formula; space group; case; method; e²qQ/h of ²⁷Al [MHz]; Voronoi spin population of the atom [electrons]
AlN; -; Ti_Al-Ca_Al associate, charge -1, spin 1/2, about Cs symmetry, nucleus: Al with 4 N at 1.86 to 1.90 Å, 3.15 Å from the atom with the most spin, mean of 2 alike; DD-PBE0 on HSE06 geometries; 2.33; 0.005
θ-Al2O3; C2/m, no. 12; v_O-Ga_Al associate, charge -1, spin 1/2, on the Al site with 4 O at a mean 1.77 Å and the O site with 3 Al at a mean 1.79 Å, about C1 symmetry, nucleus: Al with 3 O at 1.81 to 1.88 Å and 1 Ga at 2.42 Å, 2.99 Å from the atom with the most spin; r2SCAN on HSE06 geometries; -7.95; 0.202